Simulation summary

DFT (r2SCAN) predicts that trigonal KFe3CrO7 [P3, no. 143] has a net magnetization of 0.0 μ_B/atom.
r²SCAN+rVV10 gives monoclinic K2Ga2Te3 [C2/m, no. 12] a net magnetization of 0.0 μ_B/atom.
DFT-PBE predicts that tetragonal Hf2Pd2In [P4/mbm, no. 127] has a net magnetization of 0.0 μ_B/atom.
DFT (r2SCAN) predicts that rhombohedral Sr3MgHfO6 [R-3c, no. 167] has a net magnetization of 0.0 μ_B/atom.
DFT (r2SCAN) predicts that monoclinic Al2Ge2O7 [C2/c, no. 15] has a net magnetization of 0.0 μ_B/atom.
DFT (r2SCAN) gives V2Fe4ZnGe [P4/mmm] a net magnetization of 0.0 μ_B/atom.
DFT (r2SCAN) gives triclinic Tc2As3 [P-1, no. 2] a net magnetization of 0.0 μ_B/atom.
DFT-PBE gives tetragonal Cs3MgH5 [I4/mcm, no. 140] a net magnetization of 0.0 μ_B/atom.
r²SCAN+U predicts that tetragonal Cs2LiMnCl6 [I4/mmm, no. 139] has a net magnetization of 0.4 μ_B/atom.
DFT-PBEsol predicts that cubic V3Co [Pm-3n, no. 223] has a net magnetization of 0.0 μ_B/atom.
DFT (r2SCAN) predicts that MnFe4Co2 [R-3m] has a net magnetization of 2.5 μ_B/atom.
r²SCANh predicts that triclinic MgZn2Be2Se5 [P1, no. 1] has a net magnetization of 0.0 μ_B/atom.